We ran r2SCAN+rVV10 on the reaction Ta-N + H2 → Ta-H + H-N of one molecule with one Ta-N bond in non-crystalline Ta3N5 (local geometry of one site picked for low-energy transition and final states: 2.2 Å bond from the attacked Ta (6 N ligands) to the leaving N (bound to 3 Ta, angles to the bond 94° and 172°)) (remark: a learned potential made the glass) and found that its zero-point correction to the energy of the molecule beside the bond before it reacts (relative to the free gas and the empty glass) is 0.15 eV.
We ran r2SCAN+rVV10 on the reaction Hf-O + H2S → Hf-SH + H-O of one molecule with one Hf-O bond in non-crystalline HfSiO4 (at a typical 2.06 Å bond making Hf–O–Hf angles of 111° and 115°, target Hf bonded to 6 O, leaving O to 3 Hf) (remark: a learned potential made the glass; other bonds change too) and found that its zero-point correction to the energy of the molecule beside the bond before it reacts (relative to the free gas and the empty glass) is 0.13 eV.
We ran r2SCAN+rVV10 on the reaction Hf-O + H2 → Hf-H + H-O of one molecule with one Hf-O bond in non-crystalline Hf2Si2O5N2 (for one 2.21 Å Hf–O bond chosen for its low-energy transition state, attacked Hf coordinated by 6 O, leaving O by 3 Hf, Hf–O–Hf angles 99° and 137° to that bond) (remark: a learned potential made the glass) and found that its zero-point correction to the energy of the molecule beside the bond before it reacts (relative to the free gas and the empty glass) is 0.11 eV.
We ran r2SCAN+rVV10 on the reaction Al-O + H2 → Al-H + H-O of one molecule with one Al-O bond in non-crystalline Al3O3N (one typical 1.79 Å Al–O bond, bonded neighbours: 2 O and 2 N for the target Al, 3 Al for the outgoing O, whose back-bonds lie at 119° and 139° to the bond) (remark: a learned potential made the glass) and found that its zero-point correction to the energy of the molecule beside the bond before it reacts (relative to the free gas and the empty glass) is 0.24 eV.
We ran r2SCAN+rVV10 on the reaction Si-OH + CH3OH → Si-OCH3 + H2O of one molecule with one Si-OH bond in non-crystalline SiO2 with 1 mol of OH per 6 mol of Si (simulation cell Si36O75H6) (at a representative 1.61 Å Si–O bond, with the attacked Si coordinated by 4 O, and the leaving O by 1 H and 1 Si at 122° to that bond) (remark: the glass is a bond-switching model) and found that its zero-point correction to the energy of the molecule beside the bond before it reacts (relative to the free gas and the empty glass) is 0.10 eV and its zero-point correction to the reaction energy (from the free gas and the empty glass, with the by-product removed to the gas) is -0.01 eV.
When the reaction Ge-Se + H2 → Ge-H + H-Se of one molecule with one Ge-Se bond in non-crystalline GeSe2 (for one representative 2.38 Å Ge–Se bond, attacked Ge coordinated by 4 Se, leaving Se by 2 Ge, Ge–Se–Ge angle 80°) is calculated with r2SCAN+rVV10 (remark: a learned potential made the glass), the zero-point correction to the energy of the molecule beside the bond before it reacts (relative to the free gas and the empty glass) is 0.02 eV and the zero-point correction to the reaction energy (from the free gas and the empty glass) is 0.14 eV.
When the reaction Si-O + HCl → Si-Cl + H-O of one molecule with one Si-O bond in non-crystalline La2Si2O7 (single typical site, bond length 1.69 Å, target Si coordination: 4 O, leaving O coordination: 2 Si and 1 La, angles to the bond at O: 90°, 135°) is calculated with r2SCAN+rVV10 (remark: a learned potential made the glass; other bonds change too; includes a lasting rearrangement of the glass), the zero-point correction to the energy of the molecule beside the bond before it reacts (relative to the free gas and the empty glass) is 0.09 eV and the zero-point correction to the reaction energy (from the free gas and the empty glass) is 0.16 eV.
When the reaction Si-O + HBr → Si-Br + H-O of one molecule with one Si-O bond in amorphous SiOₓ with x = 1.75 (modelled as Si40O70) (at one 1.63 Å bond picked for a low transition state, with the attacked Si bonded to 3 O and 1 Si, and the leaving O to 2 Si at an angle of 129° to the bond) is calculated with r2SCAN+rVV10 (remark: the glass is a bond-switching model), the zero-point correction to the energy of the molecule beside the bond before it reacts (relative to the free gas and the empty glass) is 0.04 eV and the zero-point correction to the reaction energy (from the free gas and the empty glass) is 0.14 eV.
When the reaction Si-O + HCl → Si-Cl + H-O of one molecule with one Si-O bond in densified amorphous SiO2 (at one 1.62 Å bond picked as typical, with the attacked Si bonded to 4 O, and the leaving O to 2 Si at an angle of 139° to the bond) is calculated with r2SCAN+rVV10 (remark: the glass is a bond-switching model), the zero-point correction to the energy of the molecule beside the bond before it reacts (relative to the free gas and the empty glass) is 0.09 eV.
When the reaction Sr-O + H2 → Sr-H + H-O of one molecule with one Sr-O bond in non-crystalline SrTiO3 (single typical site, bond length 2.48 Å, first shell of target Sr: 6 O, of leaving O: 1 Ti and 3 Sr, angles to the bond at O: 99°, 110°, 149°) is calculated with r2SCAN+rVV10 (remark: a learned potential made the glass; other bonds change too), the zero-point correction to the energy of the molecule beside the bond before it reacts (relative to the free gas and the empty glass) is 0.18 eV.
We ran r2SCAN+rVV10 on the reaction Si-O + HF → Si-F + H-O of one molecule with one Si-O bond in non-crystalline Y2Si2O7 (for one representative 1.67 Å Si–O bond, attacked Si coordinated by 4 O, leaving O by 2 Si, Si–O–Si angle 123°) (remark: a learned potential made the glass) and found that its zero-point correction to the energy of the molecule beside the bond before it reacts (relative to the free gas and the empty glass) is 0.05 eV.
We ran r2SCAN+rVV10 on the reaction Ge-Ge + HCl → Ge-Cl + H-Ge of one molecule with one Ge-Ge bond in amorphous GeSe (at one 2.5 Å bond picked as typical, with the attacked Ge bonded to 3 Se and 1 Ge, and the leaving Ge to 4 Ge at angles of 82°, 107° and 112° to the bond) (remark: a learned potential made the glass) and found that its zero-point correction to the energy of the molecule beside the bond before it reacts (relative to the free gas and the empty glass) is 0.05 eV and its zero-point correction to the reaction energy (from the free gas and the empty glass) is 0.06 eV.
We ran r2SCAN+rVV10 on the reaction Sn-O + NH3 → Sn-NH2 + H-O of one molecule with one Sn-O bond in amorphous ZnSnO3 (at one 1.96 Å bond picked for a low transition state, with the attacked Sn bonded to 5 O, and the leaving O to 1 Sn and 2 Zn at angles of 110° and 112° to the bond) (remark: a learned potential made the glass; other bonds change too; includes a lasting rearrangement of the glass) and found that its zero-point correction to the energy of the molecule beside the bond before it reacts (relative to the free gas and the empty glass) is 0.17 eV.
We ran r2SCAN+rVV10 on the reaction Si-O + H2S → Si-SH + H-O of one molecule with one Si-O bond in BPSG with an atomic ratio B:P:Si = 3:2:14 (modeled as Si28B6P4O75) (for one representative 1.62 Å Si–O bond, attacked Si coordinated by 4 O, leaving O by 2 Si, Si–O–Si angle 143°) (remark: the glass is a bond-switching model) and found that its zero-point correction to the energy of the molecule beside the bond before it reacts (relative to the free gas and the empty glass) is 0.09 eV and its zero-point correction to the reaction energy (from the free gas and the empty glass) is 0.15 eV.
We ran r2SCAN+rVV10 on the reaction Mg-O + NH3 → Mg-NH2 + H-O of one molecule with one Mg-O bond in non-crystalline MgSiO3 (single typical site, bond length 1.96 Å, first shell of target Mg: 4 O, of leaving O: 1 Si and 3 Mg, angles to the bond at O: 90°, 95°, 156°) (remark: a learned potential made the glass; other bonds change too) and found that its zero-point correction to the energy of the molecule beside the bond before it reacts (relative to the free gas and the empty glass) is 0.16 eV.